Calculated properties

Task: estimate the transition-state theory on HSE06-D3(BJ)//r2SCAN+rVV10 result for the reaction O-H* + GaCl3 → O-GaCl2* + HCl at a full inhibitor layer of aniline (bound by aniline + OH* → C6H6N* + H2O; 4.2 per nm²), less one molecule per cell, on amorphous HfO$_2$ film surface with an areal OH density of 6.7/nm² (cell footprint 1.19 nm², gas pressure set to 10 Pa) (remark: not checked against measurements; one patch of a glass that a learned potential made; with estimated vibrations).
Answer: Arrhenius activation energy of the reaction from the adsorbed state (250 °C) 0.58 eV, log10 of the rate constant of the reaction from the adsorbed state in s⁻¹ (250 °C) 7.5, log10 of the reverse rate constant in s⁻¹ (250 °C) 8.1, Arrhenius activation energy of desorption of the gaseous product (250 °C) 0.34 eV, log10 of the rate constant of desorption of the gaseous product in s⁻¹ (250 °C) 12.8 and log10 of the reaction probability per collision (250 °C) 0.0